Compound, Symmetry, System, Functional, Remark, Result
MgLaMn2Al, I-4m2, -, DFT-PBEsol, -, density 5.303 g/cm³; mean distance to the nearest neighbour 2.476 Å; lattice constant a 4.274 Å; lattice constant c 10.28 Å; mean distance from the Mn site to its 5 nearest neighbours 2.525 Å
NbMoSe3Te, P3m1, -, optB88-vdW, doubtful: it includes the strain energy of another functional's geometry, energy of formation -0.65 eV per atom
YScCu4, C2/m, -, DFT-PBEsol, -, elastic Debye temperature 287.3 K
Mg4CdTe5, R3m, -, DFT-r2SCAN, -, volume 34.1 Å³ per atom
MgY3C, Pm-3m, -, DFT-r2SCAN, doubtful: two programs disagree under PBEsol, electron-phonon coupling constant λ 1.063
Mg3CdPd6Si2, R3m, -, r2SCAN+rVV10, -, calculated band gap 0.00 eV
Pb3CdSSe3, Imm2, +1% biaxial strain in the (001) plane, HSE12, -, calculated smallest direct gap 1.777 eV
CdMg3STe3, R3m, -, PBEsol+U+SOC, -, lowest optical phonon at the zone centre (negative if imaginary) 45.17 cm⁻¹
HfWGe2Si2, P4mm, -, DFT-HSE06, doubtful: it includes the strain energy of another functional's geometry, energy of formation -0.22 eV per atom
Ni2AuSn2, P3m1, at 3 GPa, MACE-MPA-0 (machine-learned potential), -, lowest optical phonon at the zone centre (negative if imaginary) 75.52 cm⁻¹
MgZnCd2Te2Se2, Cm, -, MACE-MPA-0 (machine-learned potential), -, volume 31.0 Å³ per atom
AgF2H, P6_3/mmc, +1.5% shear strain between [1-100] and [0001], DFT-r2SCAN, without LO-TO splitting, top optical phonon 2022 cm⁻¹
Na2ZnSiS4, I-4, -, PET-OMAD-S (machine-learned potential), -, elastic constant C44 23.59 GPa; Poisson's ratio (Hill average) 0.351; longitudinal speed of sound in a polycrystal 4.480 km/s; transverse speed of sound in a polycrystal 2.147 km/s; elastic Debye temperature 257.5 K
TiPt2SSe5, P3m1, -, rVV10, -, volume 21.9 Å³ per atom
MgZr2Pd3, P4/mmm, -, DFT-HSE06, -, energy of formation -0.75 eV per atom
HfZr2TiO8, P-42m, +1% biaxial strain in the (100) plane, DFT-r2SCAN, -, lowest optical phonon at the zone centre (negative if imaginary) 107.1 cm⁻¹; mean electronic relative permittivity 5.239; long-wavelength refractive index (mean over directions) 2.289